alpha-Al2O3 (R-3c, #167), La substituting for Al, charge +2, spin 1, about C1 symmetry, nucleus: Al with 6 O at 1.78 to 2.07 Å, 2.0 Å from the atom with the most spin, mean of 2 alike by r2SCAN on HSE06 geometries (remark: the isotropic part lacks core polarization) => isotropic ²⁷Al HFCC -5.86 MHz, ²⁷Al anisotropic hyperfine constant b (A∥ = a + 2b) -0.28 MHz